Relaxed structures from a DFT study of a C vacancy near the interface of SiO2 on the polar faces of 4H-SiC (model 3)

They can include metastable forms and reference structures, such as a clean host or a free molecule. Learned potentials proposed many of the starting structures, and made any amorphous part.

A periodic cell (C90H8O62Si119, charge -1, net moment 1 μB), relaxed in r2SCAN:
279
Lattice="11.0972 0 0 -0.4268 11.089 0 -0.2774 0.1456 26.3739" pbc="T T T"
C 4.123 4.496 0.589
C 3.276 7.485 0.584
C 0.037 0.053 0.734
C 8.034 0.789 0.659
C 5.031 1.526 0.685
C 1.959 2.185 0.738
C 10.131 3.013 0.715
C 7.137 3.764 0.667
C 1.156 5.222 0.731
C 6.315 6.71 0.745
C 5.511 9.646 0.664
C 9.3 5.969 0.775
C 0.335 8.174 0.778
C 8.512 8.982 0.804
C 2.416 10.411 0.827
Si 3.717 2.752 1.224
Si 9.773 1.265 1.267
Si 6.739 2.027 1.302
Si 0.727 3.499 1.326
Si 8.852 4.244 1.311
Si 5.851 4.982 1.293
Si 2.867 5.739 1.257
Si 8.032 7.204 1.333
Si 5.016 7.942 1.293
Si 4.19 10.886 1.271
Si -0.103 6.457 1.357
Si 2.03 8.659 1.366
Si 10.23 9.446 1.396
Si 7.177 10.185 1.358
Si 1.625 0.546 1.608
C 3.724 2.761 3.15
C 9.733 1.278 3.189
C 6.73 2.022 3.187
C 0.749 3.5 3.216
C 8.859 4.237 3.203
C 5.862 4.98 3.18
C 2.887 5.73 3.164
C -0.095 6.46 3.238
C 8.021 7.216 3.215
C 5.013 7.942 3.185
C 2.041 8.668 3.248
C 7.169 10.164 3.227
C 4.171 10.889 3.183
C 10.178 9.426 3.27
C 1.615 0.546 3.395
Si 6.303 0.298 3.841
Si 8.442 2.51 3.832
Si 5.439 3.255 3.811
Si 2.46 4.001 3.82
Si 7.581 5.475 3.829
Si 4.587 6.215 3.822
Si 6.729 8.433 3.839
Si 3.345 1.047 3.875
Si 0.314 1.796 3.902
Si 10.569 4.737 3.856
Si 1.613 6.944 3.863
Si 9.73 7.696 3.874
Si 3.745 9.17 3.852
Si 0.768 9.889 3.937
Si 8.883 10.655 3.868
C 6.303 0.294 5.73
C 8.441 2.513 5.728
C 5.445 3.254 5.706
C 2.466 4 5.72
C 10.579 4.74 5.748
C 7.586 5.474 5.72
C 4.593 6.216 5.713
C 6.73 8.429 5.727
C 3.743 9.174 5.741
C 3.331 1.043 5.756
C 0.325 1.793 5.781
C 1.615 6.952 5.751
C 9.727 7.695 5.763
C 0.761 9.906 5.804
C 8.873 10.651 5.757
Si 6.726 2.022 6.348
Si 5.874 4.983 6.339
Si 1.614 0.556 6.406
Si 9.718 1.29 6.388
Si 3.743 2.769 6.362
Si 0.765 3.519 6.394
Si 8.871 4.244 6.36
Si 2.892 5.721 6.368
Si -0.087 6.464 6.395
Si 8.014 7.199 6.365
Si 5.023 7.937 6.359
Si 2.04 8.674 6.4
Si 10.147 9.417 6.413
Si 7.16 10.15 6.367
Si 4.173 10.893 6.38
C 6.724 2.018 8.226
C 3.733 2.764 8.233
C 8.883 4.248 8.238
C 5.876 4.982 8.213
C 2.895 5.726 8.248
C 8.019 7.199 8.244
C 5.021 7.936 8.234
C 7.159 10.143 8.248
C 1.606 0.559 8.296
C 9.723 1.289 8.262
C 0.774 3.522 8.284
C -0.078 6.472 8.284
C 2.03 8.683 8.276
C 10.146 9.421 8.299
C 4.162 10.891 8.257
Si 7.166 3.751 8.837
Si 10.991 0.061 8.936
Si 8.013 0.784 8.866
Si 5.004 1.536 8.875
Si 2.045 2.287 8.935
Si 10.163 3.012 8.899
Si 4.165 4.479 8.866
Si 1.207 5.246 8.945
Si 9.309 5.978 8.891
Si 6.308 6.707 8.862
Si 3.313 7.453 8.891
Si 0.332 8.196 8.949
Si 8.441 8.914 8.918
Si 5.445 9.658 8.882
Si 2.455 10.404 8.921
C 8.007 0.769 10.733
C 7.179 3.746 10.696
C 4.171 4.46 10.723
C 6.305 6.704 10.735
C 10.977 0.068 10.84
C 4.991 1.533 10.755
C 2.045 2.291 10.846
C 10.176 3.009 10.783
C 9.328 5.983 10.773
C 3.306 7.479 10.755
C 8.44 8.899 10.821
C 5.438 9.656 10.761
C 2.441 10.411 10.814
C 1.234 5.263 10.863
C 0.33 8.212 10.869
Si 6.72 2.015 11.287
Si 8.888 4.249 11.332
Si 5.87 4.961 11.296
Si 9.669 1.303 11.438
Si 8.008 7.151 11.43
Si 5.004 7.923 11.383
Si 7.142 10.136 11.387
Si 4.159 10.891 11.399
Si 1.594 0.563 11.46
Si 3.757 2.784 11.491
Si 0.781 3.543 11.482
Si 3.012 5.762 11.479
Si -0.065 6.477 11.484
Si 2.049 8.689 11.485
Si 10.127 9.441 11.508
C 6.706 1.976 13.094
C 5.782 4.945 13.106
C 8.879 4.264 13.157
C 4.935 7.828 13.246
C 1.568 0.592 13.344
C 7.966 7.099 13.343
C 7.091 10.087 13.257
C 4.157 10.875 13.282
C 9.598 1.312 13.358
C 0.749 3.562 13.377
C -0.122 6.48 13.397
C 2.067 8.755 13.413
C 10.09 9.471 13.445
C 3.778 2.759 13.47
Si 4.319 5.968 13.722
Si 6.29 0.318 13.769
Si 6.651 8.302 13.825
Si 3.323 1.017 13.935
Si 0.23 1.819 13.876
Si 8.26 2.654 13.864
Si 5.617 3.268 13.884
Si 10.502 4.757 13.92
Si 7.457 5.263 13.876
Si 9.641 7.702 14.026
Si 3.83 9.141 13.951
Si 8.731 10.662 13.978
Si 0.736 9.985 14.076
Si 2.47 3.978 14.298
Si 1.17 7.444 14.345
C 7.121 3.716 15.107
O 6.41 0.536 15.391
O 4.73 5.984 15.385
O 0.011 1.807 15.49
H 9.568 7.655 15.507
O 6.667 8.231 15.454
O 3.356 0.836 15.57
O 10.223 4.83 15.558
O 4.193 9.145 15.588
O 8.424 10.653 15.62
O 0.969 10.209 15.727
O 1.877 7.16 15.793
O 2.026 3.446 15.867
H 7.126 3.712 16.192
Si 7.074 11.064 16.439
Si 5.507 8.711 16.473
Si 2.354 0.115 16.61
Si 0.913 2.522 16.618
Si 4.692 6 16.981
Si 10.505 4.834 17.141
Si 1.904 6.659 17.334
O 6.265 9.913 17.273
O 1.563 1.289 17.428
O 7.894 1.157 17.457
O 5.173 7.486 17.476
O -0.111 3.347 17.576
O 0.619 5.775 17.57
O 3.211 5.769 17.567
O 5.553 4.826 17.692
O 2.736 10.479 17.802
O 9.319 5.502 18.036
O 1.872 7.757 18.523
Si 7.6 1.644 18.941
O 7.047 3.161 18.986
Si 5.734 4.098 19.119
Si 9.629 6.277 19.448
O 10.511 7.655 19.433
Si 2.595 10.518 19.41
O 4.479 3.168 19.57
O 6.53 0.665 19.686
O 8.994 1.587 19.77
Si 0.914 8.206 19.756
O 1.172 9.816 19.836
O 3.846 9.614 19.925
O 3.084 0.932 20.038
O 8.186 6.694 20.026
O 5.975 5.227 20.255
O 10.428 5.181 20.36
O 5.882 7.869 20.541
Si 3.863 2.189 20.715
Si 6.765 6.536 20.767
Si 4.776 8.934 21.054
O 1.311 7.643 21.235
Si 6.278 0.602 21.296
Si 9.053 1.681 21.374
O 5.035 1.565 21.651
O 2.937 3.069 21.706
O 9.418 3.18 21.811
Si 10.363 4.484 21.813
O 5.572 10.166 21.77
O 10.131 0.657 21.995
O 7.607 1.229 21.98
O 2.784 5.71 22.09
O 3.797 8.137 22.057
O 7.091 6.311 22.346
Si 2.454 7.283 22.32
O 0.703 4.122 22.433
Si 2.306 4.251 22.602
O 9.652 5.545 22.783
O 8.737 9.64 23.244
Si 8.25 5.976 23.412
Si 9.502 11.058 23.436
O 2.008 7.594 23.884
O -0.126 11.018 24.105
O 2.724 4.177 24.183
O 8.649 7.274 24.267
Si 8.053 8.739 24.404
O 9.032 0.833 24.457
O 7.783 4.903 24.499
O 6.446 8.62 24.505
O 5.289 4.139 24.596
O 7.14 2.428 24.653
O 4.079 6.406 24.748
O 3.959 9.112 24.683
O 5.962 11.104 24.657
Si 3.922 4.821 25.096
Si 3.172 7.731 25.059
Si 7.595 0.992 25.184
Si 6.763 3.875 25.192
Si 5.385 9.676 25.185
Si 0.822 0.392 25.554
O 1.362 1.968 25.689
O 8.545 9.424 25.775
O 1.747 10.549 25.775
H 4.762 1.656 25.96
H 9.887 3.182 25.991
H 0.824 5.362 26.005
H 6.056 6.854 26.024
H 9.058 6.128 26.06
H 0.058 8.332 26.054

A periodic cell (C90H8O62Si119, charge -1, net moment 1 μB), relaxed in r2SCAN:
279
Lattice="11.0972 0 0 -0.4268 11.089 0 -0.2774 0.1456 26.3739" pbc="T T T"
C 4.111 4.492 0.594
C 3.257 7.482 0.581
C 0.022 0.05 0.742
C 8.02 0.785 0.668
C 5.017 1.523 0.695
C 1.945 2.181 0.748
C 10.117 3.01 0.726
C 7.127 3.764 0.671
C 1.141 5.217 0.738
C 5.495 9.643 0.673
C 9.284 5.966 0.782
C 6.299 6.706 0.753
C 0.319 8.171 0.787
C 8.496 8.976 0.811
C 2.4 10.408 0.835
Si 3.703 2.749 1.233
Si 9.758 1.262 1.276
Si 6.725 2.026 1.308
Si 0.713 3.495 1.337
Si 8.838 4.241 1.322
Si 5.838 4.978 1.301
Si 2.853 5.735 1.26
Si 8.015 7.2 1.343
Si 4.998 7.938 1.298
Si 4.175 10.882 1.282
Si -0.118 6.453 1.365
Si 2.015 8.655 1.373
Si 10.214 9.442 1.404
Si 7.161 10.18 1.366
Si 1.611 0.541 1.617
C 9.716 1.272 3.198
C 6.715 2.018 3.196
C 3.71 2.757 3.161
C 0.734 3.495 3.227
C 8.843 4.233 3.213
C 5.846 4.975 3.19
C 2.872 5.725 3.171
C -0.111 6.455 3.247
C 8.003 7.211 3.226
C 4.996 7.937 3.193
C 7.153 10.159 3.236
C 4.156 10.884 3.195
C 2.026 8.662 3.257
C 10.162 9.422 3.279
C 1.601 0.54 3.405
Si 8.427 2.506 3.841
Si 5.424 3.252 3.824
Si 2.446 3.997 3.831
Si 7.564 5.47 3.841
Si 4.571 6.21 3.833
Si 6.711 8.427 3.85
Si 6.289 0.295 3.852
Si 3.331 1.043 3.888
Si 0.298 1.789 3.909
Si 10.552 4.732 3.866
Si 1.598 6.939 3.873
Si 9.712 7.691 3.882
Si 3.73 9.164 3.863
Si 0.753 9.883 3.946
Si 8.866 10.649 3.877
C 6.289 0.291 5.744
C 8.424 2.507 5.739
C 5.43 3.251 5.722
C 2.451 3.995 5.731
C 7.567 5.469 5.735
C 4.576 6.21 5.727
C 6.71 8.423 5.74
C 3.319 1.039 5.772
C 0.308 1.783 5.785
C 10.56 4.734 5.757
C 1.6 6.944 5.761
C 9.705 7.69 5.769
C 3.729 9.168 5.756
C 0.747 9.898 5.814
C 8.855 10.644 5.767
Si 1.6 0.55 6.414
Si 9.702 1.282 6.395
Si 6.711 2.02 6.364
Si 3.728 2.768 6.382
Si 0.749 3.508 6.395
Si 8.852 4.237 6.372
Si 5.855 4.98 6.362
Si 2.878 5.714 6.387
Si -0.107 6.461 6.396
Si 7.993 7.194 6.378
Si 5.005 7.928 6.378
Si 2.027 8.665 6.414
Si 10.13 9.41 6.418
Si 7.143 10.143 6.381
Si 4.161 10.887 6.394
C 6.709 2.017 8.246
C 5.854 4.98 8.243
C 1.594 0.551 8.303
C 9.707 1.279 8.269
C 3.722 2.764 8.258
C 0.755 3.507 8.277
C 8.86 4.239 8.253
C 2.876 5.717 8.271
C -0.103 6.471 8.278
C 7.997 7.194 8.26
C 5.003 7.924 8.259
C 2.021 8.672 8.292
C 10.131 9.415 8.303
C 7.142 10.133 8.267
C 4.154 10.883 8.274
Si 10.979 0.052 8.938
Si 7.997 0.777 8.874
Si 4.991 1.531 8.894
Si 2.032 2.282 8.936
Si 10.147 3.004 8.901
Si 7.14 3.753 8.869
Si 4.147 4.48 8.918
Si 1.171 5.235 8.928
Si 9.287 5.972 8.892
Si 6.288 6.699 8.891
Si 3.296 7.437 8.928
Si 0.319 8.19 8.948
Si 8.43 8.906 8.928
Si 5.429 9.639 8.907
Si 2.446 10.397 8.926
C 7.995 0.762 10.74
C 7.149 3.754 10.74
C 4.986 1.521 10.777
C 2.039 2.288 10.849
C 10.16 2.994 10.787
C 4.138 4.478 10.795
C 1.152 5.245 10.805
C 9.294 5.976 10.77
C 6.289 6.695 10.778
C 3.283 7.456 10.804
C 8.439 8.892 10.837
C 5.427 9.621 10.798
C 2.44 10.413 10.816
C 10.546 11.146 10.844
C 0.323 8.207 10.863
Si 6.714 2.012 11.302
Si 8.879 4.242 11.339
Si 9.664 1.289 11.429
Si 5.834 4.976 11.375
Si 7.998 7.143 11.449
Si 4.979 7.873 11.44
Si 7.139 10.127 11.39
Si 4.159 10.874 11.41
Si 1.593 0.561 11.455
Si 3.753 2.779 11.501
Si 0.77 3.54 11.462
Si -0.107 6.471 11.458
Si 2.042 8.7 11.49
Si 10.135 9.427 11.514
Si 2.842 5.75 11.566
C 6.731 1.97 13.112
C 8.935 4.244 13.167
C 5.846 4.949 13.216
C 1.585 0.591 13.341
C 9.62 1.297 13.342
C 4.959 7.789 13.346
C 7.124 10.092 13.257
C 4.186 10.842 13.297
C 0.795 3.562 13.379
C -0.121 6.502 13.358
C 7.993 7.094 13.371
C 2.05 8.775 13.418
C 3.817 2.704 13.485
C 10.129 9.454 13.471
Si 6.315 0.308 13.781
Si 6.706 8.332 13.841
Si 3.351 0.968 13.937
Si 0.241 1.805 13.868
Si 8.304 2.633 13.865
Si 5.663 3.243 13.939
Si 10.554 4.778 13.914
Si 7.552 5.238 13.918
Si 1.606 7.032 13.959
Si 9.681 7.681 14.014
Si 3.825 9.124 13.995
Si 8.769 10.654 13.99
Si 0.773 9.986 14.06
Si 4.715 6.032 14.225
Si 2.491 3.769 14.28
O 3.324 5.158 14.596
C 7.199 3.68 15.147
O 6.43 0.529 15.402
O -0.016 1.773 15.475
H 9.666 7.648 15.496
O 6.742 8.333 15.463
O 3.363 0.797 15.569
O 10.298 4.839 15.551
O 1.567 7.236 15.645
O 4.215 9.121 15.636
O 8.455 10.68 15.628
O 0.975 10.169 15.716
O 2.021 3.356 15.831
H 7.245 3.652 16.23
Si 5.576 8.76 16.501
Si 7.114 11.098 16.455
Si 0.891 2.464 16.611
Si 1.932 11.157 16.603
Si 4.849 6.056 16.744
Si 10.602 4.834 17.133
Si 1.902 6.726 17.137
O 3.304 5.971 17.207
O 6.305 9.965 17.314
O 1.544 1.233 17.413
O 5.355 7.469 17.44
O 7.941 1.203 17.452
O -0.109 3.314 17.561
O 5.517 4.806 17.57
O 0.791 5.665 17.568
O 2.779 10.474 17.787
O 9.42 5.536 18.001
O 1.873 7.792 18.373
Si 7.622 1.703 18.93
O 7.044 3.209 18.932
Si 5.717 4.139 19.026
Si 9.678 6.285 19.431
O 10.567 7.652 19.41
Si 2.638 10.52 19.395
O 4.478 3.203 19.524
O 6.559 0.714 19.672
Si 0.985 8.19 19.673
O 9.006 1.662 19.776
O 1.225 9.803 19.81
O 3.892 9.618 19.907
O 3.121 0.941 20.006
O 8.225 6.697 19.986
O 5.963 5.297 20.133
O 10.446 5.179 20.353
O 5.956 7.919 20.535
Si 3.879 2.217 20.675
Si 6.795 6.55 20.712
Si 4.827 8.959 21.045
O 1.426 7.601 21.133
Si 6.296 0.647 21.28
Si 9.068 1.713 21.383
O 5.052 1.613 21.621
O 2.938 3.076 21.671
O 9.463 3.193 21.849
Si 10.391 4.51 21.818
O 5.594 10.212 21.756
O 10.118 0.653 21.995
O 7.614 1.278 21.978
O 3.864 8.146 22.05
O 2.869 5.705 22.086
O 7.103 6.257 22.288
Si 2.521 7.279 22.279
O 0.737 4.173 22.431
Si 2.342 4.26 22.588
O 9.671 5.573 22.777
O 8.722 9.638 23.249
Si 8.246 5.963 23.386
Si 9.486 11.057 23.438
O 2.029 7.597 23.831
O -0.143 11.02 24.111
O 2.741 4.165 24.174
O 8.604 7.267 24.25
Si 8.03 8.736 24.404
O 9.015 0.828 24.461
O 7.794 4.883 24.475
O 6.423 8.625 24.505
O 5.296 4.157 24.601
O 7.124 2.423 24.663
O 3.939 9.121 24.688
O 5.944 11.106 24.667
O 4.069 6.408 24.756
Si 3.156 7.733 25.046
Si 3.921 4.822 25.1
Si 7.58 0.989 25.192
Si 6.766 3.878 25.193
Si 5.366 9.679 25.193
Si 0.806 0.391 25.562
O 1.348 1.966 25.699
O 8.53 9.407 25.78
O 1.73 10.547 25.783
H 4.747 1.652 25.97
H 9.873 3.179 26.002
H 0.807 5.355 26.013
H 6.042 6.852 26.032
H 9.038 6.124 26.067
H 0.041 8.329 26.063

A periodic cell (C90H8O62Si119, charge -2), relaxed in r2SCAN:
279
Lattice="11.0972 0 0 -0.4268 11.089 0 -0.2774 0.1456 26.3739" pbc="T T T"
C 4.112 4.498 0.591
C 3.259 7.489 0.58
C 0.022 0.058 0.74
C 8.019 0.793 0.665
C 5.017 1.532 0.691
C 1.944 2.19 0.744
C 10.116 3.019 0.723
C 7.128 3.771 0.67
C 1.141 5.226 0.734
C 5.495 9.651 0.669
C 9.284 5.975 0.781
C 6.299 6.715 0.751
C 0.32 8.18 0.783
C 8.496 8.984 0.809
C 2.401 10.416 0.832
Si 3.702 2.757 1.232
Si 9.757 1.271 1.275
Si 6.725 2.034 1.308
Si 0.712 3.504 1.335
Si 8.838 4.25 1.323
Si 5.838 4.987 1.3
Si 2.853 5.743 1.258
Si 8.015 7.208 1.342
Si 4.998 7.946 1.298
Si 4.175 10.892 1.281
Si -0.118 6.462 1.364
Si 2.016 8.664 1.37
Si 10.214 9.451 1.403
Si 7.161 10.189 1.365
Si 1.611 0.55 1.615
C 9.714 1.284 3.193
C 6.712 2.03 3.193
C 3.707 2.768 3.156
C 0.731 3.505 3.222
C 8.84 4.244 3.211
C 5.844 4.986 3.186
C 2.871 5.736 3.166
C -0.112 6.465 3.243
C 8.002 7.222 3.221
C 4.995 7.948 3.189
C 7.151 10.171 3.232
C 4.154 10.896 3.191
C 2.025 8.673 3.252
C 10.161 9.432 3.274
C 1.599 0.551 3.4
Si 8.424 2.517 3.842
Si 5.42 3.264 3.824
Si 2.443 4.008 3.83
Si 7.561 5.481 3.842
Si 4.568 6.222 3.832
Si 6.71 8.439 3.848
Si 6.286 0.307 3.851
Si 3.328 1.056 3.888
Si 0.296 1.799 3.908
Si 10.55 4.743 3.866
Si 1.597 6.95 3.871
Si 9.711 7.702 3.881
Si 3.728 9.177 3.863
Si 0.752 9.894 3.945
Si 8.865 10.66 3.875
C 6.285 0.306 5.739
C 8.419 2.52 5.735
C 5.423 3.266 5.717
C 2.445 4.009 5.726
C 7.561 5.483 5.731
C 4.57 6.225 5.721
C 6.71 8.438 5.732
C 3.726 9.183 5.75
C 3.312 1.055 5.767
C 0.303 1.793 5.779
C 10.555 4.746 5.753
C 1.597 6.958 5.755
C 9.704 7.702 5.763
C 0.745 9.911 5.809
C 8.855 10.656 5.76
Si 1.594 0.561 6.417
Si 9.697 1.293 6.395
Si 6.703 2.036 6.365
Si 3.721 2.784 6.383
Si 0.742 3.518 6.395
Si 8.845 4.252 6.373
Si 5.847 4.995 6.363
Si 2.872 5.728 6.387
Si -0.109 6.473 6.398
Si 7.992 7.208 6.378
Si 5.004 7.945 6.375
Si 2.024 8.678 6.415
Si 10.129 9.421 6.421
Si 7.142 10.158 6.378
Si 4.154 10.905 6.394
C 6.696 2.039 8.241
C 8.848 4.257 8.247
C 5.84 5 8.238
C 5.005 7.947 8.245
C 1.587 0.562 8.3
C 9.698 1.291 8.262
C 3.708 2.785 8.255
C 0.743 3.513 8.269
C 2.864 5.734 8.263
C -0.105 6.483 8.271
C 7.998 7.211 8.252
C 2.019 8.686 8.286
C 10.131 9.425 8.301
C 7.142 10.154 8.254
C 4.144 10.908 8.266
Si 10.972 0.064 8.944
Si 7.984 0.8 8.871
Si 4.975 1.557 8.898
Si 2.02 2.291 8.942
Si 10.128 3.017 8.897
Si 7.126 3.777 8.871
Si 4.128 4.504 8.921
Si 1.159 5.239 8.93
Si 9.288 5.988 8.9
Si 6.29 6.721 8.886
Si 3.3 7.456 8.921
Si 8.428 8.924 8.929
Si 5.427 9.672 8.893
Si 2.44 10.408 8.935
Si 0.321 8.197 8.959
C 7.968 0.799 10.73
C 7.119 3.792 10.736
C 10.961 0.067 10.844
C 4.956 1.567 10.778
C 2.017 2.288 10.848
C 10.12 3.004 10.768
C 4.109 4.512 10.801
C 1.141 5.225 10.793
C 9.304 5.994 10.769
C 6.3 6.727 10.758
C 3.31 7.475 10.782
C 8.438 8.917 10.829
C 5.429 9.681 10.764
C 2.437 10.416 10.819
C 0.336 8.204 10.867
Si 6.684 2.055 11.309
Si 8.853 4.268 11.343
Si 9.636 1.301 11.427
Si 5.805 5.025 11.386
Si 8.014 7.163 11.447
Si 5.016 7.942 11.403
Si 7.139 10.163 11.384
Si 4.149 10.915 11.409
Si 1.587 0.554 11.468
Si 3.711 2.822 11.524
Si 0.721 3.513 11.455
Si 2.825 5.779 11.548
Si -0.079 6.463 11.497
Si 2.065 8.68 11.511
Si 10.144 9.426 11.518
C 6.662 2.049 13.117
C 8.868 4.282 13.163
C 5.732 5.065 13.222
C 5.104 7.977 13.25
C 7.146 10.158 13.244
C 9.554 1.286 13.322
C 0.642 3.419 13.337
C 4.18 10.922 13.29
C 1.577 0.54 13.356
C 0.007 6.445 13.382
C 8.048 7.124 13.359
C 2.142 8.663 13.414
C 3.716 2.81 13.538
C 10.156 9.431 13.463
Si 6.314 0.368 13.779
Si 6.786 8.403 13.813
Si 0.156 1.711 13.87
Si 8.246 2.679 13.871
Si 5.581 3.354 13.949
Si 10.524 4.754 13.905
Si 7.475 5.306 13.916
Si 3.32 1.007 13.969
Si 9.779 7.633 14.004
Si 3.877 9.177 13.955
Si 0.829 9.881 14.048
Si 8.779 10.651 13.982
Si 4.54 6.354 14.088
Si 1.96 6.785 14.121
Si 2.203 3.686 14.319
O 2.106 5.215 14.746
C 7.139 3.743 15.138
O 6.463 0.57 15.401
O 6.787 8.362 15.44
O -0.139 1.657 15.482
O 10.248 4.748 15.544
H 9.725 7.619 15.487
O 3.357 0.736 15.589
O 4.274 9.176 15.589
O 8.47 10.664 15.621
O 1.682 7.398 15.724
O 0.981 10.094 15.699
O 1.979 3.039 15.832
H 7.17 3.74 16.221
Si 7.134 11.093 16.443
Si 5.6 8.759 16.466
Si 0.789 2.29 16.633
Si 1.921 11.069 16.599
Si 4.872 6.028 16.677
Si 10.621 4.772 17.106
Si 1.957 6.68 17.133
O 3.338 5.876 17.199
O 6.319 9.965 17.3
O 1.433 1.053 17.439
O 5.326 7.474 17.393
O 7.974 1.185 17.459
O 0.809 5.62 17.494
O -0.127 3.245 17.568
O 5.555 4.82 17.605
O 2.795 10.414 17.785
O 9.452 5.476 18.003
O 1.934 7.667 18.455
Si 7.634 1.683 18.929
O 7.043 3.18 18.954
Si 5.721 4.124 19.034
Si 9.693 6.239 19.417
O 10.581 7.607 19.409
Si 2.642 10.479 19.387
O 4.482 3.176 19.529
O 6.585 0.676 19.673
Si 1.004 8.13 19.686
O 9.015 1.66 19.789
O 1.238 9.747 19.806
O 3.905 9.603 19.924
O 3.114 0.908 19.996
O 8.235 6.652 19.971
O 5.973 5.247 20.184
O 10.455 5.149 20.37
O 5.965 7.882 20.54
Si 3.881 2.181 20.665
Si 6.811 6.515 20.711
Si 4.839 8.927 21.047
O 1.401 7.58 21.178
Si 6.305 0.61 21.275
Si 9.061 1.71 21.391
O 5.049 1.562 21.611
O 2.951 3.043 21.677
Si 10.4 4.489 21.834
O 5.617 10.174 21.762
O 9.447 3.188 21.88
O 10.123 0.656 22
O 7.613 1.256 21.986
O 2.867 5.681 22.098
O 3.869 8.116 22.052
O 7.139 6.254 22.292
Si 2.521 7.256 22.29
O 0.745 4.129 22.44
Si 2.351 4.229 22.589
O 9.706 5.563 22.806
O 8.723 9.64 23.249
Si 8.274 5.961 23.392
Si 9.488 11.058 23.439
O 2.033 7.586 23.843
O -0.141 11.019 24.113
O 2.755 4.147 24.177
O 8.619 7.271 24.256
Si 8.034 8.736 24.404
O 9.018 0.83 24.464
O 7.812 4.885 24.484
O 6.428 8.623 24.508
O 5.307 4.166 24.599
O 7.127 2.428 24.663
O 3.944 9.12 24.685
O 5.948 11.107 24.664
O 4.075 6.407 24.758
Si 3.163 7.732 25.049
Si 3.927 4.82 25.098
Si 7.582 0.993 25.191
Si 6.775 3.884 25.194
Si 5.37 9.681 25.191
Si 0.806 0.398 25.561
O 1.345 1.973 25.695
O 8.53 9.415 25.777
O 1.733 10.557 25.779
H 4.747 1.661 25.966
H 9.871 3.19 25.999
H 0.806 5.364 26.009
H 6.042 6.86 26.03
H 9.038 6.132 26.065
H 0.041 8.337 26.059
